DFT results

OH- and H-passivated Si(100)-2×1 (one of each per dimer, OH lining one side of the row and H the other), surface Si atom (bonded to 3 Si, and to C of the adsorbate; 1.5 Å below the adsorbate-free surface's top heavy atom) beside reacted AlMe3 (split into C2H7AlO (with OH from the slab, on O) and CH3 (on Si)), adsorbed at a surface density of 0.85 × 10¹⁴ per cm² | r²SCAN ΔSCF on r²SCAN+rVV10 geometries (remark: its lab check passed, but had no case like this; other products may be lower) | Si 2p3/2 binding energy (referenced to the vacuum level of the adsorbate-free surface, calibrated to one measured line): 103.87 eV | ΔBE(Si 2p3/2) vs. the substrate peak: 0.30 eV | Si 2p3/2 CLS in the initial-state approximation, relative to the substrate peak: 0.05 eV | final-state component of the Si 2p3/2 CLS (referenced to the substrate line): 0.25 eV
Ir(111)-(2×2) with 0.25 ML of O in fcc sites, Si atom (bonded to H and 3 C) of intact adsorbed SiHMe3, adsorbed at a surface density of 0.98 × 10¹⁴ per cm² | PBEsol ΔSCF on r²SCAN+rVV10 geometries (remark: its lab check passed, but had no case like this; at best metastable, as a reacted form is lower) | BE(Si 2p3/2) relative to the Fermi edge with single-line experimental calibration: 100.05 eV
clean CoSi2(111) with the surface stacking sequence Si/Co/Si, surface Si atom (bonded to 4 Co and 3 Si, and to W of the adsorbate; 1.6 Å below the adsorbate-free surface's top heavy atom) beside reacted WCl5 (split into Cl2W (on Co and Si), 2 × Cl (on Si) and Cl (on Co and Si)), adsorbed at a surface density of 0.91 × 10¹⁴ per cm² | PBEsol ΔSCF on r²SCAN+rVV10 geometries (remark: its lab check passed, but had no case like this; other products may be lower) | BE(Si 2p3/2) relative to the Fermi edge with single-line experimental calibration: 99.52 eV | ΔBE(Si 2p3/2) vs. the substrate peak: -0.06 eV
Si0.5Ge0.5(100)-(2×1), with one H on each dimer atom, surface Si atom (bonded to Si and 2 Ge, and to Hf of the adsorbate; 0.1 Å above the adsorbate-free surface's top heavy atom) beside the adsorbed product of the step Si-H* + Hf(NMe2)4 → Si-Hf(NMe2)3* + HNMe2, coverage 0.82 per nm² | r²SCAN ΔSCF on r²SCAN+rVV10 geometries (remark: its lab check passed, but had no case like this; one random arrangement of the alloy; the product may have lower forms) | Si 2p3/2 binding energy (referenced to the vacuum level of the adsorbate-free surface, calibrated to one measured line): 103.53 eV | ΔBE(Si 2p3/2) vs. the substrate peak: -0.43 eV | Si 2p3/2 CLS in the initial-state approximation, relative to the substrate peak: -0.46 eV | final-state component of the Si 2p3/2 CLS (referenced to the substrate line): 0.03 eV
amorphous HfO2 bearing 6.7 OH groups per square nanometer, Si atom (bonded to 3 H and N) of intact adsorbed SiH3(NiPr2), adsorbed at a surface density of 0.84 × 10¹⁴ per cm² | HSE06 ΔSCF on r²SCAN+rVV10 geometries (remark: its lab check passed, but had no case like this; one small patch, and a learned potential made the glass) | Si 2p3/2 binding energy (referenced to the vacuum level of the adsorbate-free surface, calibrated to one measured line): 105.72 eV
dehydrated amorphous SiO2 with strained, exposed Si sites and 1.4 free OH/nm², surface Si atom (bonded to 3 O, and to O of the adsorbate; 1.3 Å below the adsorbate-free surface's top heavy atom) beside reacted SiPh(OMe)3 (split into C8H11O2Si (on O) and CH3O (on Si)), adsorbed at a surface density of 0.69 × 10¹⁴ per cm² | HSE06 ΔSCF on r²SCAN+rVV10 geometries (remark: its lab check passed, but had no case like this; one small patch, and a learned potential made the glass; the surface is metastable, as it has a lower form; other products may be lower) | Si 2p3/2 binding energy (referenced to the vacuum level of the adsorbate-free surface, calibrated to one measured line): 108.46 eV | ΔBE(Si 2p3/2) vs. the substrate peak: -0.39 eV
non-crystalline Al2O3 carrying 7.2 fluorine atoms per nm² of surface, Si atom (bonded to 4 F, and to O of the surface) of intact adsorbed SiF4, adsorbed at a surface density of 0.90 × 10¹⁴ per cm² | r²SCAN ΔSCF on r²SCAN+rVV10 geometries (remark: its lab check passed, but had no case like this; one small patch, and a learned potential made the glass; the surface is metastable, as it has a lower form; at best metastable, as a reacted form is lower; a bond of the surface opens) | Si 2p3/2 binding energy (referenced to the vacuum level of the adsorbate-free surface, calibrated to one measured line): 111.14 eV
pristine AlN(10-10), Si atom (in F3Si; bonded to 3 F, and to N of the surface) of reacted SiF4 (split into F3Si (on Al and N) and F (on Al)), adsorbed at a surface density of 1.08 × 10¹⁴ per cm² | HSE06 ΔSCF on r²SCAN+rVV10 geometries (remark: its lab check passed, but had no case like this; other products may be lower) | Si 2p3/2 binding energy (referenced to the vacuum level of the adsorbate-free surface, calibrated to one measured line): 109.13 eV
pristine TiN(100), Si atom (bonded to 2 H, and to Ti of the surface) of intact adsorbed SiH2I2, adsorbed at a surface density of 0.86 × 10¹⁴ per cm² | r²SCAN ΔSCF on r²SCAN+rVV10 geometries (remark: its lab check passed, but had no case like this; partly dissociated, with a bond stretched by over 18%) | BE(Si 2p3/2) relative to the Fermi edge with single-line experimental calibration: 99.76 eV
hydroxyl-covered β-Ga2O3(010) slab with 5.8 terminal and 5.8 bridging OH per nm² of surface, Si atom (in C3H9Si; bonded to 3 C, and to O of the surface) of the adsorbed product of the step O-H* + SiMe3(NMe2) → O-SiMe3* + HNMe2, adsorbed at a surface density of 0.73 × 10¹⁴ per cm² | r²SCAN ΔSCF on r²SCAN+rVV10 geometries (remark: its lab check passed, but had no case like this; the product may have lower forms) | Si 2p3/2 binding energy (referenced to the vacuum level of the adsorbate-free surface, calibrated to one measured line): 105.43 eV
gaseous trichlorosilane (SiHCl3), Si atom (bonded to H and 3 Cl), single molecule in vacuum | RPBE ΔSCF on r²SCAN+rVV10 geometries | silicon 2p3/2 ionisation energy referred to the vacuum level and calibrated against one measured line: 109.32 eV | Si 2p3/2 BE shift from Si with 4 bonded H neighbors in SiH4 vapor: 2.22 eV
adsorbate-free Ru (0001) facet, Si atom (bonded to O and 3 C) of intact adsorbed SiMe3(OMe), adsorbed at a surface density of 0.99 × 10¹⁴ per cm² | PBEsol ΔSCF on r²SCAN+rVV10 geometries (remark: its lab check passed, but had no case like this; the hole is probably overscreened in this small cell) | BE(Si 2p3/2) relative to the Fermi edge with single-line experimental calibration: 101.16 eV
clean (001) face of TiSi2 in the C54 structure, surface Si atom (bonded to 2 Si and 4 Ti; 0.1 Å below the surface's top heavy atom; one of 16 alike) | r²SCAN ΔSCF on r²SCAN+rVV10 geometries (remark: its lab check passed, but had no case like this; the thin slab distorts; the surface is metastable, as it has a lower form) | BE(Si 2p3/2) relative to the Fermi edge with single-line experimental calibration: 99.04 eV | ΔBE(Si 2p3/2) vs. the substrate peak: 0.07 eV | Si 2p3/2 CLS in the initial-state approximation, relative to the substrate peak: 0.28 eV | final-state component of the Si 2p3/2 CLS (referenced to the substrate line): -0.21 eV
gaseous trimethoxy(phenyl)silane (SiPh(OMe)3), Si atom (bonded to 3 O and C), single molecule in vacuum | PBEsol ΔSCF on r²SCAN+rVV10 geometries | silicon 2p3/2 ionisation energy referred to the vacuum level and calibrated against one measured line: 107.02 eV | Si 2p3/2 BE shift from Si with 4 bonded H neighbors in SiH4 vapor: -0.08 eV
amorphous Si3N4 (NH2: 4.3 nm⁻², NH: 4.3 nm⁻²), Si atom (in C3H9Si; bonded to 3 C, and to N of the surface) of reacted SiHMe3 (split into C3H9Si (on N) and H (on Si)), adsorbed at a surface density of 0.86 × 10¹⁴ per cm² | PBEsol ΔSCF on r²SCAN+rVV10 geometries (remark: its lab check passed, but had no case like this; one small patch, and a learned potential made the glass; the surface is metastable, as it has a lower form; other products may be lower) | Si 2p3/2 binding energy (referenced to the vacuum level of the adsorbate-free surface, calibrated to one measured line): 104.70 eV | ΔBE(Si 2p3/2) vs. the substrate peak: -0.41 eV
clean NiSi(010) (Pnma setting, b the shortest axis), surface Si atom (bonded to 4 Ni and Si, and to C of the adsorbate; level with the adsorbate-free surface's top heavy atom; one of 2 alike) beside reacted hexafluorobutadiene (split into C4F5 (on Ni and Si) and F (on Si)), adsorbed at a surface density of 0.89 × 10¹⁴ per cm² | RPBE ΔSCF on r²SCAN+rVV10 geometries (remark: its lab check passed, but had no case like this; the thin slab distorts; the surface is metastable, as it has a lower form; other products may be lower) | BE(Si 2p3/2) relative to the Fermi edge with single-line experimental calibration: 99.19 eV | ΔBE(Si 2p3/2) vs. the substrate peak: -0.49 eV
adsorbate-free Cu (111) facet, Si atom (in H2ISi; bonded to 2 H and I, and to 3 Cu of the surface) of reacted SiH2I2 (split into H2ISi (on Cu) and I (on Cu)), adsorbed at a surface density of 1.14 × 10¹⁴ per cm² | r²SCAN ΔSCF on r²SCAN+rVV10 geometries (remark: its lab check passed, but had no case like this; other products may be lower) | BE(Si 2p3/2) relative to the Fermi edge with single-line experimental calibration: 99.89 eV
amorphous InGaZnO4 bearing 6.9 OH groups per square nanometer, Si atom (in Cl5Si2; bonded to 3 Cl and Si) of the adsorbed product of the step O-H* + Si2Cl6 → O-Si(SiCl3)Cl2* + HCl (SiCl3 = trichlorosilyl), adsorbed at a surface density of 0.86 × 10¹⁴ per cm² | HSE06 ΔSCF on r²SCAN+rVV10 geometries (remark: its lab check passed, but had no case like this; one small patch, and a learned potential made the glass; the surface is metastable, as it has a lower form; the product may have lower forms) | Si 2p3/2 binding energy (referenced to the vacuum level of the adsorbate-free surface, calibrated to one measured line): 108.07 eV
half-monolayer (2×1) phase of O in triply coordinated sites on Mo(110), Si atom (in C3H9Si; bonded to 3 C, and to O of the surface) of reacted SiMe3Cl (split into C3H9Si (on O) and Cl (on Mo)), adsorbed at a surface density of 0.89 × 10¹⁴ per cm² | r²SCAN ΔSCF on r²SCAN+rVV10 geometries (remark: its lab check passed, but had no case like this; other products may be lower) | BE(Si 2p3/2) relative to the Fermi edge with single-line experimental calibration: 100.83 eV
adsorbate-free hexagonal La2O3(0001), Si atom (in C3H9Si; bonded to 3 C, and to O of the surface) of the adsorbed product of the step SiMe3(NMe2) → SiMe3* + NMe2*, adsorbed at a surface density of 0.83 × 10¹⁴ per cm² | PBEsol ΔSCF on r²SCAN+rVV10 geometries (remark: its lab check passed, but had no case like this; the product may have lower forms; a little less sure, as it converged slowly) | Si 2p3/2 binding energy (referenced to the vacuum level of the adsorbate-free surface, calibrated to one measured line): 105.36 eV
gaseous bis(diethylamino)silane (SiH2(NEt2)2), Si atom (bonded to 2 H and 2 N), single molecule in vacuum | r²SCAN ΔSCF on r²SCAN+rVV10 geometries | silicon 2p3/2 ionisation energy referred to the vacuum level and calibrated against one measured line: 106.12 eV | Si 2p3/2 BE shift from Si with 4 bonded H neighbors in SiH4 vapor: -0.98 eV | initial-state contribution to the Si 2p3/2 core-level shift relative to Si bonded to 4 H in gas-phase SiH4: -0.34 eV | core-hole screening part of the Si 2p3/2 CLS relative to Si coordinated to 4 H in an isolated SiH4 molecule: -0.64 eV
adsorbate-free Co (0001) facet, Si atom (in H4Si2; bonded to 2 H and Si, and to 3 Co of the surface; one of 2 alike) of reacted Si2H6 (split into H4Si2 (on Co) and 2 × H (on Co)), adsorbed at a surface density of 1.19 × 10¹⁴ per cm² | r²SCAN ΔSCF on r²SCAN+rVV10 geometries (remark: its lab check passed, but had no case like this; other products may be lower) | BE(Si 2p3/2) relative to the Fermi edge with single-line experimental calibration: 99.37 eV
gaseous dichlorosilane (SiH2Cl2), Si atom (bonded to 2 H and 2 Cl), isolated molecule | HSE06 ΔSCF on r²SCAN+rVV10 geometries | silicon 2p3/2 ionisation energy referred to the vacuum level and calibrated against one measured line: 108.88 eV | Si 2p3/2 BE shift from Si with 4 bonded H neighbors in SiH4 vapor: 1.78 eV
bare RuAl(110), Si atom (bonded to N and 3 C) of intact adsorbed SiMe3(NMe2), coverage 1.00 per nm² | RPBE ΔSCF on r²SCAN+rVV10 geometries (remark: its lab check passed, but had no case like this; the hole is probably overscreened in this small cell) | BE(Si 2p3/2) relative to the Fermi edge with single-line experimental calibration: 101.11 eV